Calculated properties

Cd4S2SeTe (I-4) by r2SCAN → hole eff. mass (directional harmonic avg.) 0.301 mₑ
CsBiS2 (R3m) by r2SCAN → hole eff. mass (directional harmonic avg.) 1.628 mₑ, VRH shear modulus G 21.07 GPa, Hill-averaged Young's modulus 53.75 GPa, single-crystal elastic constant C11 66.51 GPa, single-crystal elastic constant C12 25.55 GPa
SbBiTeSe₂ (Cm, monoclinic) by r²SCAN+D3(BJ) → hole eff. mass (directional harmonic avg.) 0.191 mₑ
Zn2SnSiSbAs3 (P1) by PBEsol (remark: doubtful: the gap is so narrow that the bands may be inverted) → hole eff. mass (directional harmonic avg.) 0.070 mₑ